DFT results

| Formula | Symmetry | Case | Theory | Remark | Work function [eV] | measured |
|---|---|---|---|---|---|---|
| fluorite-type LaH2(110) surface | Fm-3m | 5.9 Å film | DFT (LDA) | - | 2.18 | - |
| Ta2CS(11-20) surface | R-3m | 11.3 Å film | DFT-PBE | - | 4.04 | - |
| ZrTiGeSi3(100) surface | C2 | 6.5 Å film | DFT-PBE | - | 4.12 | - |
| LiBi | P4/mmm | (110) surface, 14.2 Å film | r²SCAN+D3(BJ) | - | 3.81 | - |
| WGeSi(110) surface | I4mm | 11.6 Å film | DFT-PBE | - | 4.34 | - |
| PdNiSi2 | - | (010) film, about 12 Å thick (on the ordered crystal's own axes), with Ru for the outermost Pd | optB88-vdW | - | 4.18 | - |
| Cr3Si | Fm-3m | (110) surface, 4.0 Å film | DFT-PBE | doubtful | 4.59 | Cr3Si (phase not stated): work function = 3.23 eV (1400 K, thermionic emission) |
| Ca3GaAl2Sb(100) surface | Imm2 | 8.6 Å film | DFT-PBE | - | 3.54 | - |
| half-Heusler TiPtGe(110) surface | - | 8.4 Å film | DFT-r2SCAN | - | 4.29 | - |
| TaTi | Pm-3m | (110) surface, 4.6 Å film | rev-vdW-DF2 | - | 4.43 | - |
| Pb3Sn(0001) surface | P63/mmc | 5.6 Å film | DFT-PBEsol | - | 4.01 | - |
| LiAg2Cd(110) surface | Fm-3m | 4.6 Å film | DFT-r2SCAN | - | 3.71 | - |